First-principles data

formula & symmetry & theory & orbital contribution μL to the moment of the most magnetic atom in r²SCAN [μB] \\
\hline
Mn2CoGe & Imm2, No. 44 & r2SCAN with spin-orbit coupling in second variation & 0.011 \\
Zr3Co8Zn & R3m, No. 160 & r2SCAN with spin-orbit coupling in second variation & 0.079 \\
YMn2Ge2 & I4/mmm, No. 139 & r2SCAN with spin-orbit coupling in second variation & 0.006 \\
Hf3V2Ge3 & P63/mcm & r2SCAN with spin-orbit coupling in second variation & -0.038 \\
LiFe4Ni15 & P4/mmm & r2SCAN with spin-orbit coupling in second variation & 0.044 \\
W2FeB2 & P4/mbm & r2SCAN with spin-orbit coupling in second variation & 0.123 \\
Sc5MgCo4 & R-3m, No. 166 & r2SCAN with spin-orbit coupling in second variation & 0.051 \\
Fe3Co & P4/mmm & r2SCAN with spin-orbit coupling in second variation & 0.042 \\